DFT results

[rev-vdW-DF2] bare TiN(100), ordered monolayer of the thiol C10H5F17S (R-SH → RS* + ½ H2, R = 1H,1H,2H,2H-perfluorodecyl), 3.74 molecules per nm², 2 per cell (remark: this kind of calculation missed its lab check; such tilts were far too large): mean tilt of the tails from the surface normal = 20 degrees